DFT results

gaseous Ni(C2H4)(CO)⁺, doublet, cation of: carbonyl(ethylene)nickel | ωB97X-D3(BJ) | q_Hirshfeld(Ni) 0.41 e | Hirshfeld charge of the ethene ligand 0.34 e | net Hirshfeld charge on coordinated CO 0.25 e | Ni Hirshfeld spin population 0.98 | Hirshfeld spin population on the ethylene ligand 0.01 | sum of Hirshfeld spin populations on C and O of the carbonyl ligand 0.01